Calculated properties

With HISS, we obtain for MgTiCl₆ (No. 147) (remark: doubtful) a directionally averaged hole effective mass (harmonic mean) of 3.358 mₑ.
Calculations on Ba₃SrGe₂O₆ (No. 164) with PBEsol yield a directionally averaged hole effective mass (harmonic mean) of 1.001 mₑ.
Calculations on Sr₂Al₂O₅ (No. 71) with LDA yield a directionally averaged hole effective mass (harmonic mean) of 1.641 mₑ.
Calculations on ZnSiO₃ (No. 155) (-0.5% biaxial strain in the (0001) plane) with PBEsol (remark: doubtful) yield a directionally averaged hole effective mass (harmonic mean) of 1.272 mₑ.
With rVV10, we obtain for C₁₈H₁₀F₃NO₆S₄ (No. 2) a directionally averaged hole effective mass (harmonic mean) of 6.854 mₑ.
With LDA, we obtain for Mg₂TaN₃ (No. 15) (-1.5% uniaxial strain along [010]) a directionally averaged hole effective mass (harmonic mean) of 0.596 mₑ.
With r2SCAN, we obtain for Hf2ZrSiO8 (P-42m) (on the lattice of Hf2ZrTiO8) (remark: doubtful) a directionally averaged hole effective mass (harmonic mean) of 3.349 mₑ.
Calculations on C₈H₁₂O₄ (No. 2) with HSE06+D3(BJ) (remark: doubtful) yield a directionally averaged hole effective mass (harmonic mean) of 2.416 mₑ.
With r2SCAN, we obtain for Ba2SrS3 (P-3m1) a directionally averaged hole effective mass (harmonic mean) of 0.608 mₑ, a Voigt–Reuss–Hill shear modulus of 28.26 GPa, a Hill Young's modulus E_H of 70.61 GPa, a C11 of 81.54 GPa and a C12 of 25.54 GPa.
With PBEsol, we obtain for InAl₂P₃ (No. 12) (at 0.5 GPa) (remark: doubtful) a directionally averaged hole effective mass (harmonic mean) of 0.332 mₑ.
With r2SCAN, we obtain for AuAgCl₆ (No. 149) (remark: doubtful: the gap is so narrow that the bands may be inverted) a directionally averaged hole effective mass (harmonic mean) of 0.865 mₑ.
With r2SCAN, we obtain for Cd₅Mg₂Te₇ (No. 160) (-2.4% uniaxial strain along [0001]) a directionally averaged hole effective mass (harmonic mean) of 0.301 mₑ, a strain energy per atom of 3.277 meV per atom and an axial stress under uniaxial loading (tensile positive) of -1.183 GPa.